Calculated properties

Crystal	Symmetry	Case	Functional	Remark	Result
Au$_{2}$VNb$_{2}$(001) surface	I4/mmm	d$_{slab}$ = 22.8 Å	HSE	doubtful: it includes the strain energy of another functional's geometry	E$_{surf}$ 1.54 J/m^2
CoNi3GeSi3	R3	Sn substituting for Ge, 1 in 4	HSE	-	ΔE$_{sub}$ 0.97 eV
YScIr	Pnma	-	r²SCAN	-	theoretical bandgap 0.00 eV
Al$_{2}$ZnCu$_{4}$Mn	P4/mmm	aluminum-site mercury (HgAl) (next to 8 Cu and 4 Mn), 1/8 substitution	GGA-PBEsol	-	unit-cell parameter a 3.989 angstrom; cell length c 6.394 angstrom; average of the 12 shortest interatomic distances from the doping site 2.718 angstrom; change in cell volume per atom 1.780 %